Calculated properties

Q: What does HSE06 give for Al2Ir6B (Fm-3m) (remark: doubtful: it includes the strain energy of another functional's geometry)?
A: The heat of formation is -0.55 eV atom⁻¹.